{"compound": "Ru2Al3", "space_group": "I4/mmm", "system": "Bi migration by the vacancy mechanism, starting from Bi on Ru's site and a vacancy of Ru, whose lowest pair has Bi moved to Al's site", "method": "r²SCAN", "Bader charge on Bi at the saddle point [e]": -0.74, "transition-state bismuth magnetic moment [μB]": 0, "relaxation volume at the saddle point [Å³]": 20.9, "closest Bi-Al contact in the saddle-point configuration [Å]": 2.79, "closest Bi-Ru contact in the saddle-point configuration [Å]": 2.95}
{"compound": "WSi2", "space_group": "I4/mmm", "system": "Bi(Si)", "method": "r²SCAN", "QTAIM atomic charge q(Bi) [e]": 0.01, "Bi magnetic moment [μB]": 0, "defect relaxation volume [Å³]": 13.5, "closest Bi-W contact [Å]": 2.67, "closest Bi-Si contact [Å]": 2.73}